compound; case; functional; remark; result
O(2×2)/Ru(0001) surface with hcp-site O at 1/4 ML coverage; "O atom (in C12H9Co2O6; bonded to C, and to Ru of the surface; O-C 1.28 Å, O-surface Ru 2.11 Å) of reacted dicobalt hexacarbonyl tert-butylacetylene (split into C12H9Co2O6 (on O and Ru) and H (on Ru)), coverage 0.57 per nm²"; r²SCAN ΔSCF on r²SCAN+rVV10 geometries; "its lab check passed, but had no case like this; other products may be lower"; core-level O 1s binding energy (from the Fermi level, calibrated to one measured line) 530.52 eV
(101)-oriented α-cristobalite SiO2 with a single-silanol surface concentration of 4.9 × 10¹⁴ cm⁻²; "O atom (in C4H12NO3Si; bonded to 2 O) of the adsorbed product of the step O-SiMe2(NMe2)* + O3 → O-SiMe(NMe2)(OOOMe)* (earlier: SiMe2(NMe2)2 binds at O-H and loses NMe2 as HNMe2), coverage 0.61 per nm²"; r²SCAN ΔSCF on r²SCAN+rVV10 geometries; "its lab check passed, but had no case like this; the product may have lower forms; less sure, as electrons probably drifted into a level that the hole pulls down"; "core-level O 1s binding energy (from the vacuum level of the adsorbate-free surface, calibrated to one measured line) 539.98 eV; core-level O 1s binding-energy shift (relative to the substrate's own line) 2.01 eV; final-state (screening) part of the O 1s shift (relative to the substrate's own line) -0.76 eV"
OH-terminated m-ZrO2(001) (7.5 bridging OH nm⁻²); "surface O atom (bonded to 2 Zr, and to Hf of the adsorbate; 0.1 Å below the adsorbate-free surface's top heavy atom; one of 2 alike) beside the adsorbed product of the step O-H* + O-Hf(NEtMe)3* → (O)2Hf(NEtMe)2* + HNEtMe (earlier: Hf(NEtMe)4 binds at O-H and loses NEtMe as HNEtMe), coverage 0.93 per nm²"; r²SCAN ΔSCF on r²SCAN+rVV10 geometries; "its lab check passed, but had no case like this; the product may have lower forms"; "core-level O 1s binding energy (from the vacuum level of the adsorbate-free surface, calibrated to one measured line) 534.82 eV; core-level O 1s binding-energy shift (relative to the substrate's own line) -0.20 eV; initial-state part of the O 1s shift (relative to the substrate's own line) -0.32 eV; final-state (screening) part of the O 1s shift (relative to the substrate's own line) 0.12 eV"
Si(100)-(2×1), with one H on each dimer atom; "O atom (in C5H12CuNO; bonded to C and Cu) of the adsorbed product of the step Si-H* + Cu(dmap)2 → Si-Cu(dmap)* + Hdmap (dmap = 1-dimethylamino-2-propoxo), coverage 0.85 per nm²"; r²SCAN ΔSCF on r²SCAN+rVV10 geometries; "its lab check passed, but had no case like this; the product may have lower forms"; core-level O 1s binding energy (from the vacuum level of the adsorbate-free surface, calibrated to one measured line) 534.22 eV
hydroxylated (001) face of anatase-phase TiO2 bearing 4.7 terminal OH groups per square nanometer; "surface O atom (bonded to Ti, and to Ti of the adsorbate; 0.3 Å above the adsorbate-free surface's top heavy atom) beside the adsorbed product of the step O-H* + Ti(OEt)4 → O-Ti(OEt)3* + EtOH, coverage 0.78 per nm²"; PBEsol ΔSCF on r²SCAN+rVV10 geometries; "its lab check passed, but had no case like this; the real surface's full reconstruction is left out; the product may have lower forms"; "core-level O 1s binding energy (from the vacuum level of the adsorbate-free surface, calibrated to one measured line) 535.45 eV; core-level O 1s binding-energy shift (relative to the substrate's own line) -0.23 eV"
clean (001)-oriented monoclinic HfO2 surface; "surface O atom (bonded to 2 Hf, and to Si of the adsorbate; level with the adsorbate-free surface's top heavy atom) beside reacted Si2H6 (split into H5Si2 (on Hf and O) and H (on Hf)), coverage 0.95 per nm²"; HSE06 ΔSCF on r²SCAN+rVV10 geometries; "its lab check passed, but had no case like this; the surface is metastable, as it has a lower form; other products may be lower"; "core-level O 1s binding energy (from the vacuum level of the adsorbate-free surface, calibrated to one measured line) 537.28 eV; core-level O 1s binding-energy shift (relative to the substrate's own line) 1.23 eV"
hydroxylated w-ZnO(0001) with a bridging OH coverage of 5.6 nm⁻²; "surface O atom (bonded to H and Zn, and to Al of the adsorbate; 0.6 Å above the adsorbate-free surface's top heavy atom; one of 2 alike) beside intact adsorbed AlCl3, coverage 0.92 per nm²"; r²SCAN ΔSCF on r²SCAN+rVV10 geometries; "its lab check passed, but had no case like this; the slab has an unscreened polarization field; partly dissociated, with a bond stretched by over 18%; the slab's own field lowers the top's lines by roughly 0.2 eV against the substrate's; at best metastable, as a reacted form is lower; a bond of the surface opens"; "core-level O 1s binding energy (from the vacuum level of the adsorbate-free surface, calibrated to one measured line) 535.33 eV; core-level O 1s binding-energy shift (relative to the substrate's own line) 2.05 eV; initial-state part of the O 1s shift (relative to the substrate's own line) 0.58 eV"
hydroxylated α-Al2O3 (0001) facet with bridge-bonded OH at a surface concentration of 15.3/nm²; "surface O atom (bonded to H and Al, and to Al of the adsorbate; donating an H bond to O; 0.2 Å above the adsorbate-free surface's top heavy atom) beside the adsorbed product of the step O-AlMe2* + H2O2 → O-AlMe(OMe)* + H2O (earlier: AlMe3 monomer binds at O-H and loses Me as CH4), coverage 0.73 per nm²"; HSE06 ΔSCF on r²SCAN+rVV10 geometries; "its lab check passed, but had no case like this; the product may have lower forms"; "core-level O 1s binding energy (from the vacuum level of the adsorbate-free surface, calibrated to one measured line) 536.14 eV; core-level O 1s binding-energy shift (relative to the substrate's own line) 1.98 eV"
clean Al(111); O atom (bonded to 3 Al of the surface) of reacted N2O (split into N2 (with no bond to the surface) and O (on Al)), coverage 0.91 per nm²; PBEsol ΔSCF on r²SCAN+rVV10 geometries; "its lab check passed, but had no case like this; other products may be lower"; core-level O 1s binding energy (from the Fermi level, calibrated to one measured line) 531.05 eV
amorphous InGaZnO4 with 6.9 OH per nm²; "O atom (in C7H12NOZr; bonded to H and Zr) of the adsorbed product of the step O-Zr(C5H5)(NMe2)2* + H2O → O-Zr(C5H5)(NMe2)(OH)* + HNMe2 (earlier: ZrCp(NMe2)3 binds at O-H and loses NMe2 as HNMe2), coverage 0.86 per nm²"; r²SCAN ΔSCF on r²SCAN+rVV10 geometries; "its lab check passed, but had no case like this; one small patch, and a learned potential made the glass; the surface is metastable, as it has a lower form; the product may have lower forms"; "core-level O 1s binding energy (from the vacuum level of the adsorbate-free surface, calibrated to one measured line) 535.70 eV; core-level O 1s binding-energy shift (relative to the substrate's own line) 1.15 eV; initial-state part of the O 1s shift (relative to the substrate's own line) -0.17 eV; final-state (screening) part of the O 1s shift (relative to the substrate's own line) 1.32 eV"
bare In0.5Ga0.5As(110); "O atom (in OH; bonded to H, and to Ga of the surface; accepting an H bond from O) of reacted H2O2 (split into OH (on As) and OH (on Ga)), coverage 0.69 per nm²"; r²SCAN ΔSCF on r²SCAN+rVV10 geometries; "its lab check passed, but had no case like this; the alloy is an ordered stand-in; other products may be lower"; core-level O 1s binding energy (from the vacuum level of the adsorbate-free surface, calibrated to one measured line) 535.65 eV
AlN(0001) with 75% NH2 and 25% NH3 on the top-layer Al sites; "O atom (in CO2; bonded to C, and to Al of the surface) of reacted CO2 (turned into CH2NO2 (with NH2 from the slab, on Al)), coverage 1.00 per nm²"; HSE06 ΔSCF on r²SCAN+rVV10 geometries; "its lab check passed, but had no case like this; the slab has an unscreened polarization field; the slab's own field lowers the top's lines by roughly 0.55 eV against the substrate's; other products may be lower"; core-level O 1s binding energy (from the vacuum level of the adsorbate-free surface, calibrated to one measured line) 536.07 eV
TiN(001)/monoclinic HfO2(010)/TiN(001) capacitor; "O atom (bonded to 3 Hf at 2.02 to 2.13 Å; 2.7 Å from the defect's centre; 4.5 Å into the monoclinic HfO2(010) from the electrode's outer plane) at interstitial C (2.1 Å into the monoclinic HfO2(010) from the electrode's outer plane) in a stack"; r²SCAN ΔSCF; "atoms' shifts narrowly missed their lab check; one small model of the interface; the stack has a lower, rebuilt form; includes a wider rearrangement of the stack; atoms move off their sites; the oxide's binding energies are probably too high"; core-level O 1s binding energy (from the Fermi level, calibrated to one measured line) 530.59 eV
clean Mo(110); "O atom (bonded to 3 Mo of the surface; one of 2 alike) of reacted SO2 (split into 2 × O (on Mo) and S (on Mo)), coverage 0.89 per nm²"; RPBE ΔSCF on r²SCAN+rVV10 geometries; other products may be lower; core-level O 1s binding energy (from the Fermi level, calibrated to one measured line) 530.26 eV
clean Ta(110); "O atom (in C4O4W; bonded to C) of the adsorbed product of the step W(CO)5* → W(CO)4* + CO* (earlier: W(CO)6 dissociates at its bond to CO), coverage 0.81 per nm²"; RPBE ΔSCF on r²SCAN+rVV10 geometries; "its lab check passed, but had no case like this; the product may have lower forms; a charge-transfer final state, so the main line may lie higher"; core-level O 1s binding energy (from the Fermi level, calibrated to one measured line) 531.97 eV
hydroxylated (0001) surface of hexagonal La2O3 with 10.0 OH groups per nm²; "O atom (in C2H3O2; bonded to C, and to La of the surface; accepting an H bond from O) of the adsorbed product of the step OH* + AcOH → OAc* + H2O, coverage 0.83 per nm²"; HSE06 ΔSCF on r²SCAN+rVV10 geometries; "its lab check passed, but had no case like this; one of several forms of this termination; the surface is metastable, as it has a lower form; the product may have lower forms; a little less sure, as it converged slowly"; core-level O 1s binding energy (from the vacuum level of the adsorbate-free surface, calibrated to one measured line) 535.70 eV
Ta2O5 (amorphous, 4.7 surface OH per nm²); "surface O atom (bonded to H and Ta, and to Al of the adsorbate; 2.2 Å below the adsorbate-free surface's top heavy atom) beside the adsorbed product of the step O-H* + AlEt3 → O-AlEt2* + C2H6, coverage 0.79 per nm²"; PBEsol ΔSCF on r²SCAN+rVV10 geometries; "its lab check passed, but had no case like this; one small patch, and a learned potential made the glass; the surface is metastable, as it has a lower form; the product may have lower forms"; "core-level O 1s binding energy (from the vacuum level of the adsorbate-free surface, calibrated to one measured line) 536.51 eV; core-level O 1s binding-energy shift (relative to the substrate's own line) 1.17 eV"
clean Cu(100); O atom (bonded to H and C) of intact adsorbed acetic acid, coverage 0.99 per nm²; PBEsol ΔSCF on r²SCAN+rVV10 geometries; -; core-level O 1s binding energy (from the Fermi level, calibrated to one measured line) 533.57 eV